Simulation summary

We ran r2SCAN on Yb2O6S [#15] and found that its ytterbium 5d occupation number per atom is 1.2, its occupied Yb 5d band center relative to the valence band maximum is -3.37 eV, its ytterbium 4f occupation number per atom is 13.1, its occupied Yb 4f band center relative to the valence band maximum is -1.61 eV, its sulfur 3p occupation number per atom is 1.2 and its occupied S 3p band center relative to the valence band maximum is -7.59 eV. When PuAg2Na2Te4 [#12] is calculated with r2SCAN+rVV10, the nearest-neighbour Ag–Te distance is 2.80 Å, the nearest-neighbour Pu–Te distance is 3.07 Å and the nearest-neighbour Na–Te distance is 3.21 Å. When Zn6CuPtBa2 [#166] is calculated with r2SCAN, the unscreened intraband plasma energy is 3.00 eV, the lowest principal unscreened plasma frequency is 2.87 eV, the lowest-energy plasmon is 10.74 eV, the plasmonic quality factor −ε1/ε2 at 633 nm is 0.42, the opaque-surface solar absorptance α_sol is 39 % and the visible light transmittance of a 10 nm film is 35 %. We ran r2SCAN on RbAu4Ga4 [I4/m] and found that its Drude plasma energy ħΩ_p is 3.87 eV, its root-mean-square Fermi velocity is 8.55 ×10⁵ m/s, its ρ0λ product is 29.0 ×10⁻¹⁶ Ω m², its minimum unscreened plasma frequency is 3.58 eV, its highest plasma frequency ωp in any direction is 4.40 eV and its product of bulk resistivity and mean free path (ρ0λ) along the optimal axis is 23.5 ×10⁻¹⁶ Ω m². We ran r2SCAN on Y3Os4Si12 [Cmce] and found that its yttrium 4d occupation number per atom is 2.2, its centroid of the occupied Y 4d PDOS (EF = 0) is -3.89 eV, its osmium 5d occupation number per atom is 7.3, its centroid of the occupied Os 5d PDOS (EF = 0) is -3.59 eV, its silicon 3p occupation number per atom is 2.7 and its centroid of the occupied Si 3p PDOS (EF = 0) is -4.87 eV. We ran r2SCAN on NiZr2As [#38] and found that its average Bader volume of Zr is 15.4 Å3, its average Bader volume of Ni is 17.9 Å3 and its average Bader volume of As is 21.9 Å3. When CaSrB12 [#225] is calculated with r2SCAN, the absorption cross section per unit volume of a small sphere in water from 400 to 700 nm is 3.1 μm²/μm³ and the absorption cross section per unit volume of a small sphere in water from 700 to 1350 nm is 0.03 μm²/μm³. When Ga6InMg [#123] is calculated with r2SCAN, the N_5s(EF) of In in states/(eV·In atom) is 0.16, the N_5p(EF) of In in states/(eV·In atom) is 0.18, the N_4s(EF) of Ga in states/(eV·Ga atom) is 0.12 and the N_4p(EF) of Ga in states/(eV·Ga atom) is 0.28. When Al3VSc2 [#166] is calculated with r2SCAN, the nearest-neighbour V–Al distance is 2.67 Å and the nearest-neighbour Sc–Al distance is 3.10 Å. When Mg2Sb [#139] is calculated with r2SCAN, the absorption cross section per unit volume of a small sphere in water from 400 to 700 nm is 9.7 μm²/μm³ and the absorption cross section per unit volume of a small sphere in water from 700 to 1350 nm is 2.1 μm²/μm³. We ran r2SCAN on VNiSe2 [#11] and found that its N(EF) is 0.60 per eV per atom. When NiFr2P2 [#63] is calculated with r2SCAN+rVV10, the NN P–P separation is 2.17 Å, the nearest-neighbour Ni–P distance is 2.24 Å, the nearest-neighbour Fr–Ni distance is 3.47 Å and the nearest-neighbour Fr–P distance is 3.57 Å. When Y2RuAuAl4 [Amm2] is calculated with r2SCAN, the mean Bader effective charge QB of Y is 1.65 e, the mean Bader effective charge QB of Ru is -3.77 e, the mean Bader effective charge QB of Au is -3.37 e and the mean Bader effective charge QB of Al is 0.96 e. When Zn2CuSrF8 [#65] is calculated with r2SCAN, the ΔE_hull is 93 meV/atom, the atomization energy per atom is 4.04 eV per atom and the density is 4.50 g/cm³. We ran r2SCAN on Sr2PtTiO6 [I4/m] and found that its in-plane electron effective mass m*ab is 0.28 m_e and its electron effective mass along the c axis is 17 m_e. We ran r2SCAN on Y2IrPd3Ge4 [P-4m2] and found that its density of states at the Fermi level with spin-orbit coupling is 0.48 per eV per atom. We ran r2SCAN on Au2Mg2Sr [#139] and found that its calculated SOC-corrected band gap is 0.00 eV. When CrTlK2Br6 [#14] is calculated with HSE06, the calculated smallest direct gap is 2.61 eV and the calculated SOC-corrected band gap is 2.53 eV. When MnTcNaAs2 [#119] is calculated with HSE06, the calculated band gap is 0.00 eV. When Ti3ZnC [Cmcm] is calculated with r2SCAN, the calculated band gap is 0.00 eV. We ran r2SCAN+rVV10 on Rb4Y3PuSe8 [R-3m] and found that its volume per atom is 30.6 A^3/atom. When La6Zn2In [Immm] is calculated with r2SCAN, the average Bader volume of La is 31.2 Å3, the average Bader volume of Zn is 27.8 Å3 and the average Bader volume of In is 42.9 Å3. When K2EuP2S7 [C2] is calculated with r2SCAN+rVV10, the ΔHf is -1.11 eV per atom. We ran r2SCAN on Ca2Ag3Au4 [Fmmm] and found that its density is 10.8 g/cm³. We ran r2SCAN on TaRh6Pt2 [C2/m] (remark: metallic, and in good metals electrons carry most of the heat) and found that its bulk modulus divided by modulus of rigidity is 2.01, its longitudinal sound velocity vL is 5.51 km/s, its transverse elastic wave velocity vt is 3.01 km/s, its vm is 3.36 km/s, its θD is 411 K and its minimal lattice thermal conductivity (k_min) is 1.1 W/m-K. We ran r2SCAN on Zr5Al2C3 [R-3m] and found that its Vzz(Al) is -5.31 ×10²¹ V/m², its EFG asymmetry parameter η at the Al site is 0.00, its Al quadrupolar coupling magnitude is 18.8 MHz and its Al NQR frequency ν_NQR (highest line) is 5.65 MHz. We ran r2SCAN on Pt2MgBa3O9 [#164] and found that its modulus of rigidity (G) is 74.6 GPa, its E is 191 GPa, its Poisson's ratio is 0.28, its density is 8.09 g/cm³, its bulk modulus of elasticity is 143 GPa and its AU is 0.13. We ran r2SCAN shifted to the HSE06 gap on Na2SrC2O6 [#148] and found that its refractive index for 589 nm light polarised normal to the c axis is 1.61 and its refractive index n in the crystallographic c direction at λ = 589 nm is 1.47. We ran r2SCAN on Nb2O9P2 [#64] and found that its nearest-neighbour P–O distance is 1.49 Å and its nearest-neighbour Nb–O distance is 1.88 Å. We ran r2SCAN+rVV10 on Cu2HgI3Br [Cm] and found that its nearest-neighbour Cu–Br distance is 2.46 Å, its nearest-neighbour Cu–I distance is 2.59 Å and its nearest-neighbour Hg–Br distance is 2.74 Å. We ran r2SCAN+rVV10 on Bi2Ga2Cs [#139] and found that its unscreened intraband plasma energy is 3.69 eV, its lowest principal unscreened plasma frequency is 0.51 eV, its lowest-energy plasmon is 1.07 eV, its energy width of the transparent range above the plasmon is 0.00 eV, its opaque-surface solar absorptance α_sol is 57 % and its visible light transmittance of a 10 nm film is 34 %. We ran r2SCAN+rVV10 on UCu2K2Se4 [#12] and found that its occupied U 5f band center relative to the valence band maximum is -0.88 eV, its selenium 4p occupation number per atom is 4.8 and its occupied Se 4p band center relative to the valence band maximum is -3.33 eV.